Calculated properties

| crystal | space group | functional | result |
|---|---|---|---|
| CsScH₂As₂O₈ | No. 2 | r²SCAN | distance between the nearest hydrogen and oxygen atoms 0.99 angstrom; distance between the nearest arsenic and oxygen atoms 1.66 angstrom; distance between the nearest scandium and oxygen atoms 2.04 angstrom; distance between the nearest cesium and oxygen atoms 2.99 angstrom |
| InSnP₁₄ | No. 62 | r²SCAN | closest P–P contact distance 2.20 angstrom; distance between the nearest indium and phosphorus atoms 2.62 angstrom; distance between the nearest tin and phosphorus atoms 2.67 angstrom |
| CmNi₂Pt₃ | No. 191 | r²SCAN | distance between the nearest nickel and platinum atoms 2.53 angstrom; Cm–Ni nearest-neighbor distance 3.06 angstrom |
| ScCoNiIn | No. 216 | r²SCAN | distance between the nearest cobalt and indium atoms 2.71 angstrom; distance between the nearest scandium and cobalt atoms 2.71 angstrom; distance between the nearest scandium and nickel atoms 2.71 angstrom |
| BaSrCuSi₃ | No. 69 | r²SCAN | distance between the nearest copper and silicon atoms 2.33 angstrom; distance between the nearest strontium and silicon atoms 3.38 angstrom; distance between the nearest barium and silicon atoms 3.40 angstrom |
| Tl₃Sc₃ZrTe₈ | No. 166 | r2SCAN+rVV10 | distance between the nearest scandium and tellurium atoms 2.92 angstrom; distance between the nearest zirconium and tellurium atoms 2.94 angstrom; distance between the nearest thallium and tellurium atoms 3.38 angstrom |
| CdNpI₆ | No. 162 | r2SCAN+rVV10 | distance between the nearest cadmium and iodine atoms 3.00 angstrom; distance between the nearest neptunium and iodine atoms 3.00 angstrom |
| CoRh₄Zn₂Ge | No. 123 | r²SCAN | distance between the nearest rhodium and germanium atoms 2.57 angstrom; distance between the nearest rhodium and zinc atoms 2.57 angstrom; distance between the nearest cobalt and rhodium atoms 2.59 angstrom |
| LiMg₂Rh | No. 225 | r²SCAN | distance between the nearest lithium and magnesium atoms 2.75 angstrom; distance between the nearest magnesium and rhodium atoms 2.75 angstrom |
| Ti₂VPtN | No. 123 | r²SCAN | distance between the nearest vanadium and nitrogen atoms 1.95 angstrom; distance between the nearest titanium and nitrogen atoms 2.06 angstrom; distance between the nearest titanium and platinum atoms 2.83 angstrom |
| Hf₂Fe₅AlB₂ | No. 127 | r²SCAN | distance between the nearest iron and boron atoms 2.12 angstrom; distance between the nearest hafnium and boron atoms 2.49 angstrom; distance between the nearest iron and aluminum atoms 2.54 angstrom |
| Ti₃Au₂In | No. 123 | r²SCAN | distance between the nearest titanium and gold atoms 2.84 angstrom; closest In–In contact distance 2.94 angstrom |
| Cs₃Ba₂PaTe₆ | No. 12 | r2SCAN+rVV10 | distance between the nearest protactinium and tellurium atoms 3.03 angstrom; distance between the nearest barium and tellurium atoms 3.47 angstrom; distance between the nearest cesium and tellurium atoms 3.75 angstrom |
| Fe14CoGa | Cmmm | r²SCAN | closest Fe–Fe contact distance 2.45 angstrom; distance between the nearest iron and cobalt atoms 2.47 angstrom; distance between the nearest iron and gallium atoms 2.48 angstrom |
| AgPb₂Cl₅ | No. 15 | r2SCAN+rVV10 | distance between the nearest silver and chlorine atoms 2.68 angstrom; distance between the nearest lead and chlorine atoms 2.83 angstrom |
| Hf3Au2In3 | P-62m | r²SCAN | distance between the nearest hafnium and gold atoms 2.86 angstrom; distance between the nearest gold and indium atoms 3.04 angstrom |